{"formula": "tetragonal CaPd2In7", "sg": "I4/mmm", "xc": "DFT (r2SCAN)", "ρλ along the worst axis [×10⁻¹⁶ Ω m²]": 19.4}
{"formula": "tetragonal Sc2AgAl", "sg": "P4/mmm", "xc": "DFT (r2SCAN)", "ρλ along the worst axis [×10⁻¹⁶ Ω m²]": 17.8}
{"formula": "Fe2MnGa", "sg": "P4/mmm", "xc": "DFT (r2SCAN)", "ρλ along the worst axis [×10⁻¹⁶ Ω m²]": 16.3, "transport spin polarisation [%]": 13}
{"formula": "orthorhombic Y5Sn2Si2", "sg": "Cmce", "xc": "DFT (r2SCAN)", "ρλ along the worst axis [×10⁻¹⁶ Ω m²]": 76.7}
{"formula": "RhIrTe4", "sg": "P2/m", "xc": "r2SCAN+rVV10", "ρλ along the worst axis [×10⁻¹⁶ Ω m²]": 21.4}
{"formula": "tetragonal Ta5Nb4Au", "sg": "P4/mmm", "xc": "DFT (r2SCAN)", "ρλ along the worst axis [×10⁻¹⁶ Ω m²]": 13.7}
{"formula": "orthorhombic ScRuSi2", "sg": "Pnma", "xc": "DFT (r2SCAN)", "ρλ along the worst axis [×10⁻¹⁶ Ω m²]": 34.0}
{"formula": "TaMoCo4", "sg": "P-3m1", "xc": "DFT (r2SCAN)", "ρλ along the worst axis [×10⁻¹⁶ Ω m²]": 16.4, "transport spin polarisation [%]": 28}
{"formula": "tetragonal Hf5CoZn4", "sg": "P4/mmm", "xc": "DFT (r2SCAN)", "ρλ along the worst axis [×10⁻¹⁶ Ω m²]": 35.4, "transport spin polarisation [%]": 12}
{"formula": "ZrIr6Al5", "sg": "Cmmm", "xc": "DFT (r2SCAN)", "ρλ along the worst axis [×10⁻¹⁶ Ω m²]": 35.3}
{"formula": "orthorhombic CoSi2", "sg": "Cmce", "xc": "DFT (r2SCAN)", "ρλ along the worst axis [×10⁻¹⁶ Ω m²]": 61.1}
{"formula": "tetragonal Zr4PdZn3", "sg": "P4/mmm", "xc": "DFT (r2SCAN)", "ρλ along the worst axis [×10⁻¹⁶ Ω m²]": 40.0, "transport spin polarisation [%]": 4}